r²SCAN gives an Pt atom inserted into amorphous Al2O3 (charge +4, mean over cells' lowest sites) (remark: this method missed its lab check; a learned potential made the glass; charge or spin leaves the guest in some cells; an electronic state is unsure) a distance from Pt to its nearest atom of 1.98 Å.